Computed values

Cu8HfMg3 [No. 156] by DFT (r2SCAN) -> C_abs/V of a small sphere in water (400–700 nm) 18 μm²/μm³, C_abs/V of a small sphere in water (700–1350 nm) 3.3 μm²/μm³
WRu5Si4 [P4/mmm] by DFT (r2SCAN) -> C_abs/V of a small sphere in water (400–700 nm) 9.9 μm²/μm³, C_abs/V of a small sphere in water (700–1350 nm) 7.7 μm²/μm³
C2TiZr2 [No. 12] by DFT (r2SCAN) -> C_abs/V of a small sphere in water (400–700 nm) 15 μm²/μm³, C_abs/V of a small sphere in water (700–1350 nm) 7.5 μm²/μm³
Ni2PdSc [No. 123] by DFT (r2SCAN) -> C_abs/V of a small sphere in water (400–700 nm) 10 μm²/μm³, C_abs/V of a small sphere in water (700–1350 nm) 3.3 μm²/μm³
AuLaSSb [No. 166] by r2SCAN+rVV10 -> C_abs/V of a small sphere in water (400–700 nm) 12 μm²/μm³, C_abs/V of a small sphere in water (700–1350 nm) 7.3 μm²/μm³
AgHf2Sc [No. 51] by DFT (r2SCAN) -> C_abs/V of a small sphere in water (400–700 nm) 16 μm²/μm³, C_abs/V of a small sphere in water (700–1350 nm) 5.7 μm²/μm³
La2Rh3Sn [R-3m] by DFT (r2SCAN) -> C_abs/V of a small sphere in water (400–700 nm) 14 μm²/μm³, C_abs/V of a small sphere in water (700–1350 nm) 4.8 μm²/μm³
As2CuLa2O2Pt [No. 115] by DFT (r2SCAN) -> C_abs/V of a small sphere in water (400–700 nm) 7.3 μm²/μm³, C_abs/V of a small sphere in water (700–1350 nm) 16 μm²/μm³
Ag7Al3La2 [No. 10] by DFT (r2SCAN) -> C_abs/V of a small sphere in water (400–700 nm) 26 μm²/μm³, C_abs/V of a small sphere in water (700–1350 nm) 5.7 μm²/μm³
MgRhY [No. 189] by DFT (r2SCAN) -> C_abs/V of a small sphere in water (400–700 nm) 16 μm²/μm³, C_abs/V of a small sphere in water (700–1350 nm) 4.6 μm²/μm³
In2YZn2 [No. 139] by DFT (r2SCAN) -> C_abs/V of a small sphere in water (400–700 nm) 10 μm²/μm³, C_abs/V of a small sphere in water (700–1350 nm) 4.3 μm²/μm³
AlAu2 [No. 36] by DFT (r2SCAN) -> C_abs/V of a small sphere in water (400–700 nm) 11 μm²/μm³, C_abs/V of a small sphere in water (700–1350 nm) 2.4 μm²/μm³
Y4RuPd2 [R-3m] by DFT (r2SCAN) -> C_abs/V of a small sphere in water (400–700 nm) 24 μm²/μm³, C_abs/V of a small sphere in water (700–1350 nm) 6.8 μm²/μm³
CuGe4La2Pd3 [No. 115] by DFT (r2SCAN) -> C_abs/V of a small sphere in water (400–700 nm) 23 μm²/μm³, C_abs/V of a small sphere in water (700–1350 nm) 7.0 μm²/μm³
PSn5Te4 [No. 44] by r2SCAN+rVV10 -> C_abs/V of a small sphere in water (400–700 nm) 9.7 μm²/μm³, C_abs/V of a small sphere in water (700–1350 nm) 1.6 μm²/μm³
IrNi3P4Y2 [No. 115] by DFT (r2SCAN) -> C_abs/V of a small sphere in water (400–700 nm) 14 μm²/μm³, C_abs/V of a small sphere in water (700–1350 nm) 6.3 μm²/μm³
Ir2SnZn [No. 139] by DFT (r2SCAN) -> C_abs/V of a small sphere in water (400–700 nm) 19 μm²/μm³, C_abs/V of a small sphere in water (700–1350 nm) 7.3 μm²/μm³
CuHf3Rh4 [No. 47] by DFT (r2SCAN) -> C_abs/V of a small sphere in water (400–700 nm) 11 μm²/μm³, C_abs/V of a small sphere in water (700–1350 nm) 5.4 μm²/μm³
Au2GaHf [No. 139] by DFT (r2SCAN) -> C_abs/V of a small sphere in water (400–700 nm) 15 μm²/μm³, C_abs/V of a small sphere in water (700–1350 nm) 4.2 μm²/μm³
Ir4Sc3Zn [No. 166] by DFT (r2SCAN) -> C_abs/V of a small sphere in water (400–700 nm) 19 μm²/μm³, C_abs/V of a small sphere in water (700–1350 nm) 5.3 μm²/μm³
Li4Sb4Sr3 [No. 71] by r2SCAN+rVV10 -> C_abs/V of a small sphere in water (400–700 nm) 4.6 μm²/μm³, C_abs/V of a small sphere in water (700–1350 nm) 1.4 μm²/μm³
NiZr3 [No. 62] by DFT (r2SCAN) -> C_abs/V of a small sphere in water (400–700 nm) 14 μm²/μm³, C_abs/V of a small sphere in water (700–1350 nm) 4.3 μm²/μm³
Y3Rh2Sn [P4/mmm] by DFT (r2SCAN) -> C_abs/V of a small sphere in water (400–700 nm) 17 μm²/μm³, C_abs/V of a small sphere in water (700–1350 nm) 6.3 μm²/μm³
Ca3AgGa3 [C2/m] by DFT (r2SCAN) -> C_abs/V of a small sphere in water (400–700 nm) 27 μm²/μm³, C_abs/V of a small sphere in water (700–1350 nm) 6.8 μm²/μm³
V2P [P-62m] by DFT (r2SCAN) -> C_abs/V of a small sphere in water (400–700 nm) 12 μm²/μm³, C_abs/V of a small sphere in water (700–1350 nm) 2.9 μm²/μm³
BaCo2GeP [No. 107] by DFT (r2SCAN) -> C_abs/V of a small sphere in water (400–700 nm) 19 μm²/μm³, C_abs/V of a small sphere in water (700–1350 nm) 7.3 μm²/μm³
IrPt3Sn4 [No. 10] by DFT (r2SCAN) -> C_abs/V of a small sphere in water (400–700 nm) 17 μm²/μm³, C_abs/V of a small sphere in water (700–1350 nm) 7.4 μm²/μm³
ClHLu [No. 166] by r2SCAN+rVV10 -> C_abs/V of a small sphere in water (400–700 nm) 14 μm²/μm³, C_abs/V of a small sphere in water (700–1350 nm) 6.1 μm²/μm³
Ir5RuZr6 [No. 10] by DFT (r2SCAN) -> C_abs/V of a small sphere in water (400–700 nm) 14 μm²/μm³, C_abs/V of a small sphere in water (700–1350 nm) 4.6 μm²/μm³
V6MoGe [Cmmm] by DFT (r2SCAN) -> C_abs/V of a small sphere in water (400–700 nm) 9.3 μm²/μm³, C_abs/V of a small sphere in water (700–1350 nm) 3.9 μm²/μm³
S4TaW [No. 35] by r2SCAN+rVV10 -> C_abs/V of a small sphere in water (400–700 nm) 2.9 μm²/μm³, C_abs/V of a small sphere in water (700–1350 nm) 5.7 μm²/μm³
Ni2PtTa2 [No. 127] by DFT (r2SCAN) -> C_abs/V of a small sphere in water (400–700 nm) 8.6 μm²/μm³, C_abs/V of a small sphere in water (700–1350 nm) 4.8 μm²/μm³